Simulation summary

| Compound | Case | Method | Remark | Result |
|---|---|---|---|---|
| intermediate of the gas-phase ligand exchange Ru(EtCp)(dmpd) + AlCl3 → Ru(EtCp)Cl + Al(dmpd)Cl2 | singlet, with both the old and the new bonds; dmpd: 2,4-dimethylpentadienyl | ωB97X-D3(BJ) | - | entropy change from the isolated reactants at 298 K and 1 bar -179.9 J/(mol K); Hirshfeld charge of the first reactant fragment 0.30 e |
| gas-phase adduct of RhCl3 with H2S preceding oxidative addition to form RhH(SH)Cl3 | 2S+1 = 1 | ωB97X-D3(BJ) | a ground state's spin is unsure | entropy change from the isolated reactants at 298 K and 1 bar -146.2 J/(mol K) |
| intermediate of the gas-phase ligand exchange PtH2(CH3)Cp + AlH3 → PtH3Cp + AlH2(CH3) | singlet state, old and new bonds both present | ωB97X-D3(BJ) | - | entropy change from the isolated reactants at 298 K and 1 bar -148.5 J/(mol K); Pt–Al distance for the extra bond between the two reactants 2.49 Å; Pt–Al Mayer BO (additional inter-reactant bond) 0.44; H–Al distance for the extra bond between the two reactants 1.99 Å; H–Al Mayer BO (additional inter-reactant bond) 0.15; Hirshfeld charge of the first reactant fragment 0.09 e |
| the product complex of the gas-phase ligand exchange NiH(tmeda)Cl + AlH3 → NiH2(tmeda) + AlH2Cl | triplet; tmeda: tetramethylethylenediamine | ωB97X-D3(BJ) (ωB97X-V for some structures) | a ground state's spin is unsure | entropy change from the isolated reactants at 298 K and 1 bar -156.7 J/(mol K) |
| Ti(CH3)Cl3·(CH3)3CNH2 adduct preceding gas-phase protolysis to Ti((CH3)3CNH)(CH3)Cl2 and HCl | 2S+1 = 1 | ωB97X-D3(BJ) | - | entropy change from the isolated reactants at 298 K and 1 bar -188.3 J/(mol K); Hirshfeld charge of the first reactant fragment -0.28 e |
| initial complex of NiHCl with AlH3 on the gas-phase ligand-exchange pathway to NiH2 + AlH2Cl | multiplicity = 3 | ωB97X-D3(BJ) | - | entropy change from the isolated reactants at 298 K and 1 bar -146.4 J/(mol K); Ni–Al distance for the extra bond between the two reactants 2.46 Å; Ni–Al Mayer BO (additional inter-reactant bond) 0.48; H–Al distance for the extra bond between the two reactants 1.76 Å; H–Al Mayer BO (additional inter-reactant bond) 0.46; Hirshfeld charge of the first reactant fragment 0.00 e |
| WOF4·(CH3)2NNH2 reactant complex preceding gas-phase protolysis to WO(CH3N(CH3)NH)F3 + HF | 2S+1 = 1 | ωB97X-D3(BJ) | - | entropy change from the isolated reactants at 298 K and 1 bar -176.2 J/(mol K); Hirshfeld charge of the first reactant fragment -0.18 e |
| the reactant complex of the gas-phase protolysis Ni(dmap)2 + N2H4 → Ni(NH2NH)(dmap) + Hdmap | singlet; Hdmap: 1-dimethylamino-2-propanol, dmap: 1-dimethylamino-2-propoxide | ωB97X-D3(BJ) | - | entropy change from the isolated reactants at 298 K and 1 bar -148.1 J/(mol K); Hirshfeld charge of the first reactant fragment 0.01 e |
| reactant complex of the gas-phase ligand exchange Ni(acac)2 + SiCl4 → Ni(acac)Cl + SiCl3OC(CH3)(CHC(CH3)(O)) | triplet; acac: acetylacetonate | ωB97X-D3(BJ) | a ground state's spin is unsure | entropy change from the isolated reactants at 298 K and 1 bar -163.8 J/(mol K) |
| intermediate of the gas-phase ligand exchange MoO2(acac)2 + BH3 → MoH(O)2(acac) + BH2OC(CH3)(CHC(CH3)(O)) | singlet, with both the old and the new bonds; acac: acetylacetonate | ωB97X-D3(BJ) | - | entropy change from the isolated reactants at 298 K and 1 bar -157.4 J/(mol K); Hirshfeld charge of the first reactant fragment 0.33 e |
| reactant complex of the gas-phase protolysis Si(CH3)3(N(CH3)2) + CH3CH2OH → Si(CH3)2(N(CH3)2)(OCH2CH3) + CH4 | 2S+1 = 1 | ωB97X-D3(BJ) | - | entropy change from the isolated reactants at 298 K and 1 bar -159.6 J/(mol K); Hirshfeld charge of the first reactant fragment 0.08 e |
| initial complex of MoH2Cl2 with BH3 on the gas-phase ligand-exchange pathway to MoH3Cl + BH2Cl | multiplicity = 3 | ωB97X-D3(BJ) | - | entropy change from the isolated reactants at 298 K and 1 bar -147.0 J/(mol K); Mo–B distance for the extra bond between the two reactants 2.18 Å; Mo–B Mayer BO (additional inter-reactant bond) 0.59; Mo–H distance for the extra bond between the two reactants 2.26 Å; Mo–H Mayer BO (additional inter-reactant bond) 0.14; H–B distance for the extra bond between the two reactants 1.28 Å |
| the reactant complex of the gas-phase ligand exchange MoF5 + SiH2I2 → MoF4I + SiH2FI | doublet | ωB97X-D3(BJ) | - | entropy change from the isolated reactants at 298 K and 1 bar -165.6 J/(mol K); Hirshfeld charge of the first reactant fragment -0.23 e; α minus β electron population on the first reactant's atoms 0.99 |